First-principles data

1. monoclinic (P21/c) HfO2 with Ba on 6.25% of the cation sites and compensating vacancies on 3.12% of the O sites, stress-free, one quasi-random Hf30Ba2O62 cell: r²SCAN+rVV10 mean Bader charge of Ba 1.53 e, mean Bader charge of Hf 2.71 e, mean Bader charge of O -1.36 e
2. O-deficient, Ba-doped monoclinic ZrO$_{2}$ (P21/c), 6.25% of cation sites holding Ba and 3.12% of O sites empty for charge neutrality, clamped to the polar phase's (111) plane at 0% biaxial strain, in its own lowest orientation, one quasi-random Zr30Ba2O62 cell: r²SCAN+rVV10 (remark: the monoclinic phase is strongly distorted) mean Bader charge of Ba 1.53 e, mean Bader charge of Zr 2.66 e, mean Bader charge of O -1.34 e
3. O-deficient, Ba-doped monoclinic HfO$_{2}$ (P21/c), 3.12% of cation sites holding Ba and 1.56% of O sites empty for charge neutrality, clamped to the polar phase's (001) plane at +1% biaxial strain, in its own lowest orientation, one quasi-random Hf31BaO63 cell: r²SCAN+rVV10 mean Bader charge of Ba 1.54 e, mean Bader charge of Hf 2.72 e, mean Bader charge of O -1.36 e
4. barium-doped ZrO$_{2}$, antipolar orthorhombic phase (Pbca), 3.12% of cation sites doped, 1.56% of oxygen sites vacant as compensation, clamped to the polar phase's (111) plane at +1% biaxial strain, in its own lowest orientation, one quasi-random Zr31BaO63 cell: r²SCAN+rVV10 mean Bader charge of Ba 1.54 e, mean Bader charge of Zr 2.69 e, mean Bader charge of O -1.35 e
5. Hf$_{0.5}$Zr$_{0.5}$O$_{2}$ in the tetragonal P42/nmc structure with Ba replacing 3.12% of the cations, charge-balanced by vacancies on 1.56% of the O sites, clamped to the polar phase's (001) plane at 0% biaxial strain, in its own lowest orientation, one quasi-random Zr16Hf15BaO63 cell: r²SCAN+rVV10 (remark: the tetragonal cell is distorted, and is tetragonal only on average) mean Bader charge of Ba 1.55 e, mean Bader charge of Hf 2.72 e, mean Bader charge of Zr 2.69 e, mean Bader charge of O -1.36 e
6. tetragonal (P42/nmc) Hf0.5Zr0.5O2 with Ba on 6.25% of the cation sites and compensating vacancies on 3.12% of the O sites, stress-free, one quasi-random Hf15Zr15Ba2O62 cell: r²SCAN+rVV10 (remark: the tetragonal cell is distorted, and is tetragonal only on average) mean Bader charge of Ba 1.54 e, mean Bader charge of Hf 2.72 e, mean Bader charge of Zr 2.69 e, mean Bader charge of O -1.36 e
7. polar Pca2₁ phase of Hf$_{0.5}$Zr$_{0.5}$O$_{2}$ with 6.25 cat.% Ba and compensating vacancies on 3.12% of O sites, (111) film at -2% biaxial strain, one quasi-random Hf15Zr15Ba2O62 cell: r²SCAN+rVV10 mean Bader charge of Ba 1.53 e, mean Bader charge of Hf 2.71 e, mean Bader charge of Zr 2.67 e, mean Bader charge of O -1.35 e